Simulation summary

We ran rev-vdW-DF2 on the Si₃H₈* → SiH₃SiHSiH₃* + H* step on Si-terminated t-MoSi₂(112) at a N(CH₃)₂ precoverage of 4.0 nm⁻² (1.24 nm² of surface per periodic cell) and found that its Si-H distance in the transition state (breaking bond) is 1.77 Å, its magnitude of the transition state's imaginary frequency (rigid slab) is 409 cm-1, its net Bader charge on the adsorbate in the transition state is -0.31 e and its zero-point correction to the forward barrier is -0.09 eV. When the reaction Si3H8* → SiH3SiH2SiH2* + H* on Ni/Si-terminated NiSi(111) precovered with 1.7 CH2CHCH2 per nm² (1.16 nm² cell) is calculated with rev-vdW-DF2 (remark: the saddle has no imaginary mode on a rigid slab; the saddle is mainly another motion than the bond's breaking), the Si-H distance in the transition state (breaking bond) is 1.52 Å, the net Bader charge on the adsorbate in the transition state is -0.05 e and the zero-point correction to the forward barrier is -0.02 eV.